DFT results

According to r2SCAN, tetragonal CaMg$_{8}$Ga$_{4}$ (I4/mmm, No. 139) has a bulk resistivity times mean free path along the axis where the product is largest of 17.7 ×10⁻¹⁶ Ω m².
According to r2SCAN+rVV10, CaCoB (P4/nmm) has a compression modulus of 63 GPa.
At the r2SCAN+U level, Ba2CuFe2F14 (C2/c) shows a logarithmic volume derivative of the magnetic moment of -0.06 and a bulk modulus of 36.2 GPa.
At the r2SCAN level, monoclinic Li$_{2}$MnPtO$_{6}$ (C2, No. 5) shows a number of 3d electrons per manganese atom in filled states of 4.8, a DOS-weighted average of E − E$_{F}$ over occupied Mn 3d states of -3.63 eV, a number of 5d electrons per platinum atom in filled states of 7.2, a DOS-weighted average of E − E$_{F}$ over occupied Pt 5d states of -5.10 eV, a number of 2p electrons per oxygen atom in filled states of 4.9 and a DOS-weighted average of E − E$_{F}$ over occupied O 2p states of -3.24 eV.
According to r2SCAN, Sr3Ag3Al (C2/m) has a stiffness matrix element C$_{46}$ of 3.4 GPa.
At the HSE06 level, monoclinic Tb$_{6}$Br$_{7}$ (C2/m, No. 12) (remark: 4f levels left out) shows a theoretical E$_{gap}$ of 0.00 eV.
At the r2SCAN level, KCr3Se3 (P63/m) shows a m* of holes parallel to the (001) plane of 32 m_e and a hole eff. mass (c direction) of 2.2 m_e.
According to r2SCAN shifted to the HSE06 gap, monoclinic YBiO$_{3}$ (C2/m, No. 12) has a long-wavelength refractive index of 2.16, an electronic contribution to the dielectric constant of 4.67, a real refractive index (589 nm) of 2.24, a long-wavelength birefringence of 0.041, a birefringence value (Δn) at λ = 589 nm of 0.045 and an Abbe number of 21.
According to r2SCAN+rVV10, Ba2ZnSbN (P21/m) has an electron effective mass at 14° from [101] of 0.51 m_e, an effective mass of electrons along the crystallographic b axis of 0.71 m_e and a m$_{e}$* along [10$\bar{1}$] of 2.7 m_e.
According to r2SCAN, Ca3Ag2Sn (P4/mmm) has a cell volume per atom of 26.0 Å³/atom.
At the r2SCAN level, orthorhombic Y$_{4}$Rh$_{3}$Zn (Pmmm, No. 47) shows a stiffness matrix element C$_{11}$ of 157 GPa, a stiffness matrix element C$_{12}$ of 74.7 GPa, a stiffness matrix element C$_{13}$ of 78.4 GPa, a stiffness matrix element C$_{22}$ of 147 GPa, a stiffness matrix element C$_{23}$ of 71.8 GPa and a stiffness matrix element C$_{33}$ of 155 GPa.
At the r2SCAN+rVV10 level, orthorhombic KHgPuSe$_{3}$ (Cmcm, No. 63) shows an average QTAIM charge of K of 0.83 e, an average QTAIM charge of Hg of 0.21 e, an average QTAIM charge of Pu of 1.72 e and an average QTAIM charge of Se of -0.92 e.
According to r2SCAN, triclinic PtRhF$_{6}$ (P$\bar{1}$, No. 2) has a bulk modulus divided by modulus of rigidity of 2.16, a longitudinal elastic wave velocity (v$_{l}$) of 3.66 km/s, a shear-wave speed c$_{s}$ of 1.96 km/s, an average sound velocity of 2.19 km/s, a Debye temperature T$_{D}$ of 281 K and a minimum phonon thermal conductivity of 0.79 W/mK.
According to r2SCAN, orthorhombic Sr$_{2}$Pd$_{2}$In (Fdd2, No. 43) has a R at λ = 450 nm of 46 %, a R at λ = 550 nm of 56 %, a R at λ = 633 nm of 61 % and a R at λ = 650 nm of 62 %.
According to r2SCAN, tetragonal Ca$_{2}$Rh$_{4}$SbAs$_{3}$ (P$\bar{4}$m2, No. 115) has a DOS(E$_{F}$) (with SOC) of 0.49 per eV per atom.
At the r2SCAN+U level, orthorhombic Mn$_{2}$HfWO$_{8}$ (Cmmm, No. 65) shows a cell volume per atom of 11.5 Å³/atom.